Crystal, Space group, System, Functional, Density of states within about 0.4 eV of the Fermi level [states/eV per atom]
Hf2Zr3NbN6, "P4mm, tetragonal", "point defect C_N (next to 1 Hf and 5 Zr), x_C = 8.33%", vdW-DF3-opt2, 0.315
WMoP2Sb2, Cm, "Te substituting for Sb (next to 1 Mo, 1 P and 2 W), 25% Te", rev-vdW-DF2, 0.377
Ba3LaTe4, "Cmmm, orthorhombic", -, vdW-DF-cx, 0.442
Ti2V2GeSi, P4mm, "W substituting for V, 1 in 8", DFT-PBEsol, 0.584